Simulation summary

Calculations on Mo4ZrHfO16 [C2, No. 5] with DFT (r2SCAN) yield an E_mix (ref. HfMo2O8 and ZrMo2O8, both C2/c) of 0.251 meV atom⁻¹.